Within r²SCAN+rVV10, Im-3m Na(110) on P63/mmc Mo2GaC(0001) is found to have a work of separation (WoS) of 1.47 J/m², a shortest interfacial contact distance of 2.99 angstrom and a contact potential difference of -1.86 eV.
Within r²SCAN+rVV10, TlInSe₂(100) [I4/mcm] with an Au(111) [Fm3̄m] overlayer, coincidence cell 3 is found to have a shortest interfacial contact distance of 2.57 angstrom and an interface dipole of 0.158 eV.
ZnSiAs₂(100) [I4̄2d] with a Li(100) [Im3̄m] overlayer was studied in r²SCAN+rVV10, where its shortest interfacial contact distance equals 2.49 angstrom and its interface dipole equals -1.17 eV.
Cu(001) on Si-ended La2SiO5(010) (X1 oxyorthosilicate structure) was studied in r²SCAN+rVV10, where its interfacial separation equals 1.71 angstrom.
the Nb₃Pt(110) [Pm3̄n]/LaSb₅O₁₂(101̄4) [R3̄m] interface was studied in r²SCAN+rVV10 with HSE06 band edges (remark: this method failed a lab check: a barrier's change between two metals on one substrate), where its Ec − EF at the interface equals 1.44 eV and its EF − Ev at the interface equals 3.26 eV.
Within r²SCAN+rVV10, BaF₂(111) [Fm3̄m] with a NiSi(111) [Pnma] overlayer (remark: this method failed a lab check: work of separation) is found to have a work of separation (WoS) of 0.720 J/m².
Within DFT-r2SCAN, an a-Zr₀.₆Y₀.₄O₁.₈/GaN stack (remark: a learned potential made the glass) is found to have a mass density of the insulator of 5.14 g cm⁻³ and a high-frequency dielectric constant of the insulator of 4.19.
Within DFT-r2SCAN, calcium-ferrite-type CaGa₂O₄ is found to have a bulk modulus B0 of 190 GPa.
P63/mmc Pt2B(0001) on Pnma SrTa2O6(100) was studied in r²SCAN+rVV10, where its shortest interfacial contact distance equals 2.14 angstrom and its interface dipole equals 1.88 eV.
SnHf₃O₈ (space group #2) was studied in DFT-r2SCAN, where its bulk modulus B0 equals 201 GPa.
Within r²SCAN+rVV10, B(011̄2) [R3̄m] with an Ag(111) [Fm3̄m] overlayer, coincidence cell 4 is found to have a shortest interfacial contact distance of 2.20 angstrom and an interface dipole of -0.437 eV.
F-43m GaN(110) on R-3m CaCN2(01-12) was studied in r²SCAN+rVV10 with HSE06 band edges, where its VBM of GaN relative to CaCN₂ equals 0.258 eV and its CBM of GaN relative to CaCN₂ equals -1.59 eV.
In₂S₃(001) [I4₁/amd] with a CoS₂(100) [Pa3̄] overlayer was studied in r²SCAN+rVV10 (remark: this method failed a lab check: work of separation), where its work of separation (WoS) equals 0.632 J/m².
The (101) surface of CaBi2 (space group Cmcm) was studied in r²SCAN+rVV10, where its work function Φ equals 3.71 eV.
the AlF₃(101̄1) [R3̄c]/TeO₂(101) [P4₁2₁2] heterointerface, coincidence cell 2 was studied in r²SCAN+rVV10 with HSE06 band edges, where its VBM of AlF₃ relative to TeO₂ equals -3.58 eV and its CBM of AlF₃ relative to TeO₂ equals 3.04 eV.
Within r²SCAN+rVV10, MoTe₂(001) [P2₁/m] with a BaAg₂(011) [Imma] overlayer is found to have a work of separation (WoS) of 0.921 J/m², a shortest interfacial contact distance of 3.22 angstrom and a contact potential difference of -2.42 eV.